Computed values

Crystal	Space group	System	Functional	Remark	Result
bare Ag(111)	-	Cl atom (bonded to 3 Ag of the surface) of the adsorbed product of the step TiCl4 → TiCl3* + Cl*, coverage 0.87 per nm²	r2SCAN ΔSCF on r2SCAN+rVV10 geometries	not checked against measurements; the product may have lower forms	core-level Cl 2p3/2 binding-energy shift (relative to Cl bonded to Ti in gaseous TiCl4, after adding the adsorbate-free surface's work function) -3.94 eV; initial-state part of the Cl 2p3/2 shift (relative to Cl bonded to Ti in gaseous TiCl4, after adding the adsorbate-free surface's work function) -1.32 eV; final-state (screening) part of the Cl 2p3/2 shift (relative to Cl bonded to Ti in gaseous TiCl4, after adding the adsorbate-free surface's work function) -2.62 eV
ZrC	No. 225	iron interstitial	optB86b-vdW on r2SCAN geometries	not checked against measurements	solution energy (against bulk Fe) 5.42 eV
hydroxylated monoclinic HfO2(001), with 7.6 bridging OH per nm²	-	reaction O-Zr(C5H5)(NMe2)2* + H2O → O-Zr(C5H5)(NMe2)(OH)* + HNMe2 (co-reactant's ligand exchange; following O-H* + ZrCp(NMe2)3 → O-Zr(C5H5)(NMe2)2* + HNMe2; the grafted Zr is bonded to two O and one OH of the surface), 1.06 nm² cell	transition-state theory on HSE06-D3(BJ)//r2SCAN+rVV10	r2SCAN+rVV10 missed its lab check on barriers; a higher saddle may lie on the way; the barrier may be largely the molecule's release from another site	log10 of the rate constant of crossing the barrier in s⁻¹ (from the adsorbed state, 300 °C) 6.0; log10 of the rate constant of crossing the barrier in s⁻¹ (from the adsorbed state, 400 °C) 7.0
Si(100)-(2×1), with one OH and one H on each dimer, and every OH on the same side of the row	-	F atom (bonded to Ta; F-Ta 1.85 Å) of intact adsorbed TaF5, coverage 0.85 per nm²	r2SCAN+rVV10	the surface is metastable, as it has a lower form	height above the adsorbate-free surface's top heavy atom 2.8 Å
AlN	-	complex formed by a scandium substitutional on aluminum and a boron substitutional on aluminum, charge -1, spin 1/2, about C1 symmetry, nucleus: N with 4 Al at 1.89 to 1.94 Å and 1 Sc at 2.86 Å, 2.86 Å from the atom with the most spin	r2SCAN on HSE06 geometries	in a test radical the isotropic part was over 25% off the all-electron value	isotropic ¹⁴N hyperfine coupling a 26.4 MHz; axial ¹⁴N hyperfine coupling b (A∥ = a + 2b) 1.16 MHz
initially bare α-Al2O3(1-102), after adsorbing 1.6 HF per nm²	-	1.22 nm² cell	r2SCAN+rVV10	-	mean Bader charge (added H bonded to 1 O) 0.65 e; mean H-O bond length (added H bonded to 1 O) 0.986 Å
tetragonal SrTiO3	No. 140	complex formed by a hydrogen interstitial and an oxygen-site vacancy, charge +1, Cs but nearly C2v symmetry, atom: the defect's H, with 2 Ti and 2 Sr as neighbours	DFT (r2SCAN)	the perfect host has unstable modes in r2SCAN; the H fills the vacancy	single-atom (Einstein) wavenumber (stiffest axis, with all other atoms held) 1242 cm-1; single-atom (Einstein) wavenumber (middle axis, with all other atoms held) 851 cm-1; single-atom (Einstein) wavenumber (softest axis, with all other atoms held) 845 cm-1
Re	No. 194	freestanding (10-11) thin film (t = 2.95 nm), 28 atomic layers, both faces Re-terminated and cut 0.35 Å above the next layer	DFT (r2SCAN)	not checked against measurements	excess energy over the bulk crystal (0 K) 0.221 eV/atom; excess energy per nominal surface area (0 K) 3.55 J/m²
isolated In adatom at the A-type step (square microfacet) of Rh(111)	-	-	transition-state theory on RPBE with PBEsol's prefactor	the same calculation in r2SCAN+rVV10 missed its lab check on barriers	rate per path of descending the step by a hop (25 °C) 1.9e+08 s⁻¹; rate per path of descending the step by a hop (100 °C) 1.1e+09 s⁻¹; rate per path of descending the step by a hop (250 °C) 7.8e+09 s⁻¹; rate per path of descending the step by a hop (400 °C) 2.4e+10 s⁻¹
ZrO2 + 12.5 at.% Al + 6.25 at.% Mo (cation basis), orthorhombic Pbca, antipolar	-	stress-free, one quasi-random Zr26Al4Mo2O64 cell	HSE06 on r2SCAN+rVV10 geometries	not checked against measurements; the monoclinic phase is strongly distorted	energy relative to the monoclinic phase 120.3 meV per formula unit
calcium-doped Hf0.25Zr0.75O2 in the polar Pca2_1 phase, Ca on 6.25% of cation sites with compensating V_O on 3.12% of O sites	-	stress-free, one quasi-random Zr23Hf7Ca2O62 cell, single domain, axis 1 the long one and 3 along the polarization as counted from fluorite	hybrid DFT (HSE06)	not checked against measurements	elastic constant C11 329 GPa; elastic constant C22 374 GPa; elastic constant C33 380 GPa; elastic constant C23 127 GPa; elastic constant C13 103 GPa; elastic constant C12 131 GPa
amorphous In-Ga-Zn oxide (In:Ga:Zn = 1:3:6)	-	O atom (bonded to 1 Ga and 2 Zn; 2.63 Å from the defect) at interstitial H (charge +1; as a hydroxyl; nearest metals Ga at 2.2 Å, Zn at 2.3 Å, Zn at 2.3 Å, Zn at 2.7 Å and Zn at 2.8 Å)	DFT (r2SCAN)	not checked against measurements; a learned potential made the glass; includes a lasting rearrangement of the glass; without the cell's charged background, about 0.2 eV higher per unit of positive charge; with the core hole its sign may differ	initial-state O 1s binding-energy shift (relative to its element's mean in the defect-free film) 0.00 eV; initial-state O 1s binding-energy shift (relative to the same atom without the defect) 0.44 eV
NH2/OH/NH-terminated a-Si2N2O (1.7, 3.4 and 3.4 groups/nm², respectively)	-	etch step (*NH)(*O)SiF2 + HCl(g) → (*O)SiClF2···*NH2 (HCl adding across the Si-N back bond; once the site has reacted with 1 HF), at the Si that starts bonded to F at 1.58, F at 1.60, O at 1.62 and N at 1.68 Å, 1.18 nm² cell	transition-state theory on rev-vdW-DF2//r2SCAN+rVV10	r2SCAN+rVV10 missed its lab check on barriers; a higher saddle may lie on the way; a proton is already shared or passed in the adsorbed state; its edge-sharing tetrahedra may be unusually reactive; one patch of a glass that a learned potential made; one site of one small amorphous model; other bonds change too; the saddle covers only a later part of the step; the surface is metastable, as it has a lower form	log10 of the rate constant of crossing the barrier in s⁻¹ (from the adsorbed state, 25 °C) -0.5; log10 of the rate constant of crossing the barrier in s⁻¹ (from the adsorbed state, 250 °C) 5.1; log10 of the rate constant of crossing the barrier in s⁻¹ (from the adsorbed state, 600 °C) 8.1
CdTe	-	ruthenium substitutional on cadmium, net spin 4 μB at charge 0 and 3 μB at charge -1	HISS	such values missed their lab check	relaxation energy (charge 0, from the geometry of charge -1) 0.14 eV; Huang Rhys factor (charge 0, from the geometry of charge -1) 9.7; effective phonon energy (charge 0, along the 0/-1 configuration coordinate) 13 meV; relaxation energy (charge -1, from the geometry of charge 0) 0.14 eV; Huang Rhys factor (charge -1, from the geometry of charge 0) 9.6; effective phonon energy (charge -1, along the 0/-1 configuration coordinate) 13 meV
charge-compensated Y-doped tetragonal ZrO2 (P42/nmc) with Y on 12.5% of cation sites and vacancies on 3.12% of O sites	-	clamped to the polar phase's (001) plane at -2% biaxial strain, in its own lowest orientation, one quasi-random Zr28Y4O62 cell	HSE06 on r2SCAN+rVV10 geometries	the same calculation in r2SCAN+rVV10 missed its lab check; a more distorted form of the stress-free polar phase is lower	energy relative to the polar Pca21 film -53.0 meV per formula unit
gas-phase dissociative ionization e⁻ + V(NtBu)I3 → VI3⁺ + NtBu + 2 e⁻	-	-	r2SCAN-D4//ωB97X-D3(BJ)	not checked against measurements; the double hybrid and the other functionals disagree	thermochemical threshold energy at 0 K 12.35 eV